crystal; space group; system; functional; remark; electron effective mass [m_e]
W3MoS6Se2; P3m1; -; GFN1-xTB (tight binding); -; 0.87
trigonal SnZrSe4; P-3m1; +1.2% biaxial strain in the (0001) plane; PBE+D3(BJ); doubtful: the gap is so narrow that the bands may be inverted; 0.47
orthorhombic AlCuF4; Cmmm; -; PW91; -; 0.66
tetragonal Sn2SrCaO6; P4/mmm; -; DFT (PBE); -; 0.22
monoclinic GaLiCs2H4F2; C2/m; +2% uniaxial strain along [001]; DFT (PBEsol); -; 0.60
HfSSe; -; sheet; DFT (PBEsol); -; 0.35
tetragonal Al2YLaO6; I-42m; -; r2SCAN+rVV10; -; 0.64
BaPbSn2O6; P4/mmm; -; DFT (PBE); -; 0.21